formula	space group	case	theory	remark	result
SiBr₂Cl₂ on the Si-terminated (10-12) surface of TaSi₂	-	-	rev-vdW-DF2	-	change in zero-point vibrational energy (ZPVE) upon adsorption 0.02 eV; sum of net atomic Bader charges over the adsorbate -0.04 e; ΔΦ upon adsorption (1 adsorbate per 1.53 nm²) -0.09 eV; highest harmonic vibrational frequency of the adsorbate 580 cm^-1
amorphous InGaZnO4 of low density (5.53 g/cm³)	-	Zn atom (bonded to 4 O; 3.58 Å from the defect) at interstitial H (charge -1; as a hydroxyl; nearest metals Zn at 2.5 Å, Zn at 2.5 Å, In at 2.6 Å, Ga at 2.7 Å and Ga at 2.9 Å)	r2SCAN	not checked against measurements; a learned potential made the glass; metals trap two of the electrons, and in HSE06 such forms are almost never as stable as charge +1; without the cell's charged background, about 0.2 eV higher per unit of positive charge; with the core hole its sign may differ	Zn 1s XPS binding energy shift (initial-state approximation) referenced to the mean of all Zn sites in the defect-free film -0.02 eV; initial-state ΔBE(Zn 1s) vs. the same atom without the defect 0.09 eV
amorphous ternary oxide containing gallium and zinc in a mole ratio of 1 to 5	-	Zn atom (neighbours O at 1.92, 2.04, 2.05 and 2.07 Å; nearest metal Zn at 2.84 Å; 3.98 Å from the defect) at an O vacancy (charge +1; the missing O was bonded to 1 Ga and 2 Zn; nearest metals Zn at 1.7 Å, Zn at 1.8 Å, Ga at 2.5 Å, Zn at 2.7 Å and Zn at 2.8 Å)	HSE06 on r2SCAN geometries	not checked against measurements; a learned potential made the glass; the isotropic part lacks core polarization; this form is never the stable one in HSE06	contact hyperfine coupling to the Zn-67 nucleus 9.4 MHz; zinc-67 principal hyperfine parameter A of smallest magnitude 9.1 MHz; ⁶⁷Zn HFC tensor principal value of intermediate magnitude 9.4 MHz; ⁶⁷Zn hyperfine tensor eigenvalue of greatest magnitude 9.7 MHz
gas-phase dissociative electron attachment e⁻ + TiCpBr2 → TiCpBr + Br⁻	-	-	PBE0-D3(BJ)//ωB97X-D3(BJ)	not checked against measurements	thermochemical threshold at 0 K 0.48 eV
Si–N bond-breaking reaction between HF₂⁻ and a cluster mimicking silicon nitride (Si(NHSiH₃)₂F-NHSiH₃) under aqueous conditions	-	microsolvated by 3 extra waters, 1 mol/L etchant, associative route	ωB97M-V/C-PCM//B3LYP-D4	this method missed its lab check; the change with temperature is unreliable; ωB97M-V's Si-N barriers are far below those from measured etch rates	log10 of the pseudo-first-order Eyring rate constant per bond in s⁻¹ at 80 °C and 1 mol/L etchant 4.9
CH₃C(O)NCH* dissociation to CH₃C(O)NC* + H* at the (10-15) surface of ruthenium	-	-	harmonic transition-state theory on r2SCAN+rVV10//rev-vdW-DF2	the same calculation in rev-vdW-DF2 missed its lab check on barriers	log10 of the forward rate coefficient in s⁻¹ at 200 °C 10.6; log10 of the forward rate coefficient in s⁻¹ at 300 °C 11.1; log10 of the forward rate coefficient in s⁻¹ at 400 °C 11.5; common logarithm of the rate constant of the back reaction in s⁻¹ per site, at 300 °C and unit coverages 4.8
TiN(100) slab, initially bare, with Br surface coverage of 16.8 atoms per square nanometre	-	removal of one surface atom as TiBr4(g), in-plane supercell area: 0.71 nm2	RPBE//r2SCAN+rVV10	not checked against measurements; a rebuilt layer, which a real surface needn't reach; an upper bound; the slab may be too thin	E_removal (easiest site found, any ligands from the surface) -1.71 eV
the gas-phase dissociative electron attachment e⁻ + RuH2(CO)4 → RuH(CO)4 + H⁻	-	-	PBE0-D3(BJ)//ωB97X-D3(BJ)	not checked against measurements	thermochemical threshold at 0 K 2.34 eV
bare Rh(111)	-	Cl atom (in CH3Cl2Si; bonded to Si, and to Rh of the surface; one of 2 alike) of reacted SiMeCl3 (split into CH3Cl2Si (on Rh) and Cl (on Rh)), coverage 1.01 per nm²	RPBE ΔSCF on r2SCAN+rVV10 geometries	not checked against measurements; other products may be lower	core-level Cl 2p3/2 binding-energy shift (relative to Cl bonded to Si in gaseous SiMeCl3, after adding the adsorbate-free surface's work function) -2.15 eV
H_i in the interfacial region of Si₂N₂O on Si(001)	-	4.3 Å into the amorphous Si2N2O from interface 2, bonded to 1 N at charge +1, bonded to 2 Si at charge -1, Fermi level at the VBM of Si, against H2 molecules	HSE06	one site in one model; not checked against measurements	ΔH_f (q = +1) -0.30 eV
reaction TaCp(CO)3* → Ta(CO)3* + (Cp)* on Al-terminated Al3Ta(110)	-	-	harmonic transition-state theory on RPBE//rev-vdW-DF2	the path may rise further; only an estimate, as no saddle converged	log10 of the forward rate coefficient in s⁻¹ at 200 °C -2.9; log10 of the forward rate coefficient in s⁻¹ at 300 °C 0.0; log10 of the forward rate coefficient in s⁻¹ at 400 °C 1.9; common logarithm of the rate constant of the back reaction in s⁻¹ per site, at 300 °C and unit coverages -5.4
amorphous In-Ga-Zn-O (In:Ga:Zn = 4:1:1)	-	O atom (bonded to 1 In and 3 Zn at 1.93 to 2.16 Å), quenched, defect-free, sample ID 1	LAK on r2SCAN geometries	such values missed their lab check; a learned potential made the glass	¹⁷O quadrupole coupling C_Q (eQV_zz/h) 2.76 MHz
methylated amorphous SiO2 (a model of SiOCH), with 2.8 Si-CH3 and 1.4 OH per nm²	-	reaction C2F3O2* + H2 → CF3COOH + H* at a full inhibitor layer of CF3COOH (bound by CF3COOH + OH* → C2O2F3* + H2O; 0.7 per nm²), 1.45 nm² cell, gas at 10 Pa	transition-state theory on ωB97M-V//r2SCAN+rVV10	r2SCAN+rVV10 missed its lab check on layers' densities and losses; one patch of a glass that a learned potential made; the slab may have a lower form	Arrhenius activation energy at 250 °C, relative to the adsorbed state 2.02 eV; log10 k_fwd (k_fwd in s⁻¹, adsorbed reactant) at 250 °C -10.4; log k_b (base 10, backward reaction, s⁻¹) at 250 °C 0.8; log10 of the reaction probability per surface collision at 250 °C -22.4
NO adsorbed on bare Ge(100), with buckled dimers (p(2×2))	-	coverage 0.78 per nm², intact	r2SCAN+rVV10	-	surface distortion energy 0.11 eV; adsorbate strain energy (distortion/interaction analysis) 0.04 eV; interaction energy of the deformed adsorbate and surface -0.99 eV; change in nonlocal dispersion energy on adsorption -0.11 eV; adsorption-induced change in zero-point energy 0.04 eV; highest harmonic wavenumber of the adsorbate 1637 cm^-1
the gas-phase dissociative ionization e⁻ + HSCH2CH2SH → HSCHCH2SH + H⁺ + 2 e⁻	-	parent molecule: 1,2-ethanedithiol	B2GP-PLYP-D3(BJ)//ωB97X-D3(BJ)	not checked against measurements	thermochemical threshold at 0 K 17.43 eV
In–O bond cleavage in In(OH)F(H₂O)-OIn(OH)₂(H₂O) (a cluster model of In₂O₃) by H₃PO₄ in aqueous solution	-	3 additional explicit water molecules, 1 M etchant, pathway in which the metal first binds the incoming group	LC-ωPBE-D3(BJ)/SMD//B3LYP-D4	this method missed its lab check; the metal has fewer neighbors than in many solids, so may react far more easily than its film; the metal may hold too few waters; ωB97M-V's barriers on metals are below measured ones; forms with a further bridge, which can be much lower, were left out	activation free energy at 25 °C (largest rise from the reactants or any earlier minimum) 43.6 kJ/mol; log10 of the pseudo-first-order Eyring rate constant per bond in s⁻¹ at 25 °C and 1 mol/L etchant 5.2
rutile SnO2	P42/mnm	H on O's site, charge +1, no free-carrier scattering, 1e20 defects/cm³, averaged over directions	HSE06 (partly with r2SCAN force constants) + T-matrix and Boltzmann transport	the same calculation in r2SCAN missed its lab check on dopants that give free carriers; the defect's scattering is probably a little low	thermal conductivity (lattice part, 200 K) 44.2 W/mK; thermal conductivity (lattice part, 400 K) 24.1 W/mK; thermal conductivity (lattice part, 600 K) 16.6 W/mK
DMAC (AlMe2Cl) on bare NiAl(110)	-	non-dissociative adsorption, θ = 1.08 nm⁻²	rev-vdW-DF2	the same calculation in r2SCAN+rVV10 missed its lab check	adsorption energy referenced to ½ [Me2AlCl]2 -0.51 eV
substitutional Y on the Hf site with a paired O vacancy at the 180° domain boundary on the (100) plane in polar Pca2₁ HfO₂	-	with the tetragonal pattern reversed and the polar layers in register, charge +1, defect at (0, 0, 0) and (0.25, -0.25, -0.25) of the non-polar parent's cell, 3-fold O site, one defect per 51 Å² of wall	r2SCAN on r2SCAN+rVV10 geometries	not checked against measurements; the defect changes its form as the wall passes; a layer can be half reversed, so the wall's places are only nominal; the wall slides freely from some places; the wall is held partway through a step, so it depends on the defects' spacing; uncorrected for its images' field, which can attract the wall	defect–wall interaction energy, with attraction counted as positive 1.008 eV
monoclinic HfO₂	-	nearest-neighbor C_O–Mg_Hf pair, ground-state configuration in each charge state	r2SCAN	the supercell may bias an open shell's anisotropy; not checked against measurements	minimum principal component of the elastic dipole tensor for q = 0 (positive = expansive) -3.5 eV; P_2 (q = 0), elastic dipole tensor eigenvalue with P_1 ≤ P_2 ≤ P_3 (positive for expansion) 1.5 eV; maximum eigenvalue of the elastic dipole tensor P_ij for q = 0 (positive = expansive) 8.2 eV
aqueous cleavage of the Si-H bond of Si(OH)-H on an edge of a ten-atom cage cut from silicon and capped with H, as on a (100) face (a cluster model of silicon) by water	-	associative route in pure H₂O, 3 explicit waters in addition to the reactants	r2SCAN-D4/SMD//B3LYP-D4	this method missed its lab check	activation free energy at 25 °C (largest rise from the reactants or any earlier minimum) 84.6 kJ/mol; per-bond log10 TST rate (rate in s⁻¹) in water alone at T = 25 °C -2.0
Si substituting for Al at the coincidence interface of NiAl(110) with bcc Ta(110)	-	area per solute 0.70 nm², surface cell ratio 2:3, relative rotation 0°, residual Ta strain 0.1% / 0.1%	RPBE	the same calculation in r2SCAN missed its lab check; an idealized interface, with no sites tried inside the Ta; the conductor would break within itself first	Rice-Wang strengthening energy per solute atom (positive = strengthening, negative = embrittling), solute remaining on the Ta surface 1.34 eV
Zr₅CuBi₃	P6₃/mcm	after r2SCAN structural relaxation	LAK	-	ρ₀λ product along a (constant mean free path approximation) 39.7 ×10⁻¹⁶ Ω m²; resistivity–mean free path product for transport along c, constant-λ approximation 13.7 ×10⁻¹⁶ Ω m²; ρ·λ (constant-MFP model, with ρ taken as 3/Tr σ) 24.3 ×10⁻¹⁶ Ω m²
a free-standing (110) film of 8 cation layers cut from polar orthorhombic (Pca21) Hf0.5Zr0.5O2	-	polar axis c, Hf and Zr in alternate planes, with 2 H2O taken up on each face per 37 Å² cell	r2SCAN+rVV10	not checked against measurements; sensitive to the arrangement of H	deviation of the cation interplanar spacing d_1,2 from its bulk value (planes indexed from the higher-vacuum-level surface) 1.5 %; deviation of the cation interplanar spacing d_2,3 from its bulk value (planes indexed from the higher-vacuum-level surface) -1.0 %; deviation of the cation interplanar spacing d_3,4 from its bulk value (planes indexed from the higher-vacuum-level surface) 1.4 %; deviation of the cation interplanar spacing d_4,5 from its bulk value (planes indexed from the higher-vacuum-level surface) -0.6 %; deviation of the cation interplanar spacing d_5,6 from its bulk value (planes indexed from the higher-vacuum-level surface) 1.3 %; deviation of the cation interplanar spacing d_6,7 from its bulk value (planes indexed from the higher-vacuum-level surface) -0.8 %
amorphous In-Ga-Zn-O (In:Ga:Zn = 1:2:1)	-	O atom (bonded to 2 Ga and 1 Zn; 2.96 Å from the defect) at an O vacancy holding one H (charge +1; as H on metal; the missing O was bonded to 3 Ga; nearest metals Ga at 1.9 Å, Ga at 2.3 Å, Ga at 2.3 Å, Zn at 2.5 Å and Ga at 3.4 Å)	HSE06 on r2SCAN geometries	such values missed their lab check; a learned potential made the glass	¹⁷O quadrupole coupling C_Q (eQV_zz/h) 2.54 MHz
oxidative reaction between the HO₂⁻ ion and the Ge–H bond of Ge(SiH₃)₃–H (model cluster for SiGe) in aqueous medium	-	concerted oxidation with 3 additional explicit waters, etchant concentration 1 mol L⁻¹	ωB97M-V/C-PCM//B3LYP-D4	this method missed its lab check; probably too high, as this functional overestimates saddles with a long O-O bond	G(TS) − G(separated reactants) at 25 °C for forming Ge-O and H-O while breaking Ge-H and O-O 132.1 kJ/mol
the gas-phase dissociative electron attachment e⁻ + SiCl3(OtBu) → SiCl2(OtBu)⁻ + Cl	-	-	ωB97M-V//ωB97X-D3(BJ)	not checked against measurements	thermochemical threshold at 0 K 2.33 eV
RuAl	Pm-3m	freestanding 1.04-nm-thick (100)-oriented thin film, 7-atomic-layer slab, Al termination on both surfaces, ordered F overlayer adsorbed on the upper one at a coverage of 5.6 atoms/nm²	RPBE on rescaled r2SCAN geometries	not checked against measurements	adsorption energy per F atom relative to ½ F₂ (negative = bound, no ZPE) -4.34 eV
otherwise H-covered In0.25Ga0.75N(0001)	-	reaction NH3(g) + CH3* → NH2* + CH4(g) (exchange with a surface group; the molecule's H atom bonds to the surface group's C atom, and the rest of the molecule stays on the surface) at a surface Ga atom, H on three top atoms in four, a neighbouring Ga bears H, 1.11 nm² cell	r2SCAN+rVV10	one random arrangement of the alloy	ZPE correction to the activation barrier, relative to the adsorbed state -0.17 eV; ΔZPE of the transition state relative to the separated reactants -0.03 eV; zero-point vibrational energy (ZPVE) correction to the adsorption energy of the reactant before it reacts 0.14 eV; zero-point energy correction to the reaction energy from the separated reactants to the separated products 0.00 eV
AlAs	F-43m	four-layer hexagonal inclusion on (111), both boundaries taken together, periodic images 53 Å apart	TASK on r2SCAN geometries	not checked against measurements; a shift away from the gap comes only from the repetition	calculated bandgap narrowing 0.011 eV; valence-band offset relative to the perfect crystal (positive when the edge is higher) 0.051 eV; ΔE_c relative to the perfect crystal (positive = higher in energy) 0.040 eV
Si	-	nearest-neighbor C_Si–Pt_Si pair, spin-1/2 center with charge -1, near-Cs symmetry	HSE06	-	total carbon spin population 0.02 electrons; total platinum spin population 0.25 electrons; total silicon spin population 0.72 electrons
gas-phase dissociation Ir(C5Me5)(cod) → Ir(cod) + C5Me5	-	cod: 1,5-cyclooctadiene	r2SCAN-D4//ωB97X-D3(BJ)	not checked against measurements	D_0 4.79 eV